Computed values

formula	space group	case	method	remark	log10 of the vacancies per host atom needed to trap half of the I (100 °C)	log10 of the vacancies per host atom needed to trap half of the I (400 °C)	log10 of the vacancies per host atom needed to trap half of the I (800 °C)
IrO2	P42/mnm	bound I–vacancy pair, with the vacancy on the O site,	RPBE on rescaled r2SCAN geometries	not checked against measurements; the small cell strains the interstitial, raising its energy	-60.2	-33.4	-21.0